{"compound": "a-InGaZnO4 obtained at a quenching rate of 270 K ps⁻¹", "system": "O atom (bonded to 3 In; 2.83 Å from the defect) at an O vacancy (charge +2; the missing O was bonded to 3 In and 1 Ga; nearest metals In at 2.2 Å, In at 2.3 Å, Ga at 2.3 Å, In at 2.7 Å and In at 3.4 Å)", "method": "LAK on r2SCAN geometries", "remark": "such values missed their lab check; a learned potential made the glass; the structure isn't a minimum in HSE06", "¹⁷O quadrupolar coupling constant C_Q [MHz]": 3.36}
{"compound": "a-In–Ga–Zn–O with cation ratio In:Ga:Zn = 1:1:2", "system": "O atom (bonded to 2 Ga and 2 Zn; 3.40 Å from the defect) at interstitial H (charge +1; as a hydroxyl; nearest metals Zn at 2.3 Å, Zn at 2.5 Å, Ga at 2.5 Å, In at 2.9 Å and Ga at 3.0 Å)", "method": "DFT (r2SCAN)", "remark": "such values missed their lab check; a learned potential made the glass; the sign means little, as η is near 1", "¹⁷O quadrupolar coupling constant C_Q [MHz]": -3.31, "EFG asymmetry parameter η": 0.94}
{"compound": "In2O3 in the amorphous phase", "system": "O atom (bonded to 3 In; 3.71 Å from the defect) at interstitial H (charge -1; as a hydroxyl; nearest metals In at 2.6 Å, In at 2.7 Å, In at 2.8 Å, In at 2.9 Å and In at 3.0 Å)", "method": "HSE06 on r2SCAN geometries", "remark": "such values missed their lab check; a learned potential made the glass; metals trap two of the electrons, and in HSE06 such forms are almost never as stable as charge +1; includes a lasting rearrangement of the glass", "¹⁷O quadrupolar coupling constant C_Q [MHz]": -4.57}
{"compound": "a-In–Ga–Zn–O with cation ratio In:Ga:Zn = 1:3:6", "system": "O atom (bonded to 1 Ga and 2 Zn at 1.83 to 1.95 Å), defect-free, quenched sample 3", "method": "HSE06 on r2SCAN geometries", "remark": "such values missed their lab check; a learned potential made the glass", "¹⁷O quadrupolar coupling constant C_Q [MHz]": 4.79}
{"compound": "amorphous oxide of In and Zn in the atomic ratio 1:3", "system": "O atom (bonded to 3 In and 1 Zn at 2.12 to 2.19 Å), defect-free, quenched sample 4", "method": "r2SCAN with semicore states", "remark": "such values missed their lab check; a learned potential made the glass", "¹⁷O quadrupolar coupling constant C_Q [MHz]": 3.99}
{"compound": "amorphous oxide of Ga and Zn in the atomic ratio 1:2", "system": "O atom (bonded to 4 Zn; 3.86 Å from the defect) at interstitial H (charge -1; as a hydroxyl; nearest metals Zn at 2.4 Å, Ga at 2.5 Å, Zn at 2.5 Å, Zn at 2.5 Å and Ga at 3.0 Å)", "method": "LAK on r2SCAN geometries", "remark": "such values missed their lab check; a learned potential made the glass; metals trap two of the electrons, and in HSE06 such forms are almost never as stable as charge +1", "¹⁷O quadrupolar coupling constant C_Q [MHz]": -1.58}
{"compound": "amorphous In-Ga-Zn oxide (In:Ga:Zn = 4:2:3)", "system": "O atom (bonded to 1 In and 2 Ga; 3.71 Å from the defect) at interstitial H (charge -1; as a hydroxyl; nearest metals Zn at 2.3 Å, Ga at 2.5 Å, Zn at 2.6 Å, In at 2.8 Å and Zn at 2.9 Å)", "method": "LAK on r2SCAN geometries", "remark": "such values missed their lab check; a learned potential made the glass; it may ionize in a larger cell; metals trap two of the electrons, and in HSE06 such forms are almost never as stable as charge +1; includes a lasting rearrangement of the glass", "¹⁷O quadrupolar coupling constant C_Q [MHz]": 4.30}
{"compound": "a-In–Ga–Zn–O with cation ratio In:Ga:Zn = 3:1:1", "system": "O atom (bonded to 1 In, 2 Ga and 1 Zn at 1.89 to 2.21 Å), defect-free, quenched sample 4", "method": "LAK on r2SCAN geometries", "remark": "such values missed their lab check; a learned potential made the glass", "¹⁷O quadrupolar coupling constant C_Q [MHz]": -3.04}
{"compound": "amorphous In-Ga-Zn oxide (In:Ga:Zn = 1:1:4)", "system": "O atom (bonded to 4 Zn; 3.06 Å from the defect) at an O vacancy holding one H (charge +1; as H on metal; the missing O was bonded to 4 Zn; nearest metals Zn at 1.9 Å, Zn at 2.1 Å, Zn at 2.4 Å, Zn at 2.8 Å and Zn at 2.9 Å)", "method": "HSE06 on r2SCAN geometries", "remark": "such values missed their lab check; a learned potential made the glass", "¹⁷O quadrupolar coupling constant C_Q [MHz]": -1.13}
{"compound": "amorphous oxide of In and Ga in the atomic ratio 1:1", "system": "O atom (neighbours Ga at 1.83 Å (which has 4 O), In at 2.11 Å (6 O), In at 2.12 Å (5 O); 2.74 Å from the defect) at an O vacancy holding one H (charge +1; as H on metal; the missing O was bonded to 2 In and 1 Ga; nearest metals Ga at 1.7 Å, In at 2.1 Å, In at 2.8 Å, Ga at 3.1 Å and Ga at 3.2 Å)", "method": "LAK on r2SCAN geometries", "remark": "such values missed their lab check; a learned potential made the glass; the sign means little, as η is near 1", "¹⁷O quadrupolar coupling constant C_Q [MHz]": -4.91, "EFG asymmetry parameter η": 0.87}
{"compound": "a-In–Ga–Zn–O with cation ratio In:Ga:Zn = 2:1:1", "system": "O atom (bonded to 1 In, 1 Ga and 1 Zn; 3.86 Å from the defect) at an O vacancy (charge 0; the missing O was bonded to 4 In; nearest metals In at 1.9 Å, In at 2.2 Å, In at 2.6 Å, In at 2.7 Å and Zn at 3.2 Å)", "method": "HSE06 on r2SCAN geometries", "remark": "such values missed their lab check; a learned potential made the glass", "¹⁷O quadrupolar coupling constant C_Q [MHz]": 4.13}
{"compound": "amorphous oxide of Ga and Zn in the atomic ratio 2:1", "system": "O atom (bonded to 2 Ga and 1 Zn; 2.68 Å from the defect) at interstitial H (charge -1; as H on metal; nearest metals Zn at 1.6 Å, Zn at 1.7 Å, Zn at 2.4 Å, Zn at 2.8 Å and Ga at 3.5 Å)", "method": "LAK on r2SCAN geometries", "remark": "such values missed their lab check; a learned potential made the glass; usually not the lowest form at this charge; includes a lasting rearrangement of the glass", "¹⁷O quadrupolar coupling constant C_Q [MHz]": 3.78}